{"compound": "ScPt2In (110) surface", "space_group": "Fm-3m, cubic", "system": "film thickness 9.2 Å", "method": "DFT-PBEsol", "remark": "doubtful", "work function [eV]": 4.17}
{"compound": "FeCo5Ni2", "space_group": "I4/mmm", "system": "(100) surface, 5.2 Å film", "method": "DFT-HSE06", "remark": "doubtful: the cells may be in different spin or electronic states, so their differences needn't come from the stated change", "work function [eV]": 4.22}
{"compound": "TiRh5Ga4 (101) surface", "space_group": "P4/mmm, tetragonal", "system": "film thickness 11.5 Å", "method": "r²SCAN+D3(BJ)-ATM", "work function [eV]": 4.22}
{"compound": "AuInBi (11-20) surface", "space_group": "P63mc, hexagonal", "system": "film thickness 9.0 Å", "method": "rMS-RPBEl", "remark": "doubtful", "work function [eV]": 3.77}
{"compound": "RhCo2Ni (100) surface", "space_group": "I4/mmm, tetragonal", "system": "film thickness 5.4 Å", "method": "vdW-DF2", "work function [eV]": 5.16}
{"compound": "CrMnAl2", "system": "(110) film, about 10 Å thick, with In for the outermost Al", "method": "DFT-r2SCAN", "remark": "doubtful", "work function [eV]": 3.88}
{"compound": "YGa3 (0001) surface", "space_group": "R-3m, rhombohedral", "system": "film thickness 9.2 Å", "method": "DFT-PBEsol", "work function [eV]": 3.94}
{"compound": "PtSeTe (010) surface", "space_group": "P21/m, monoclinic", "system": "film thickness 5.9 Å", "method": "DFT-HSE06", "work function [eV]": 5.31}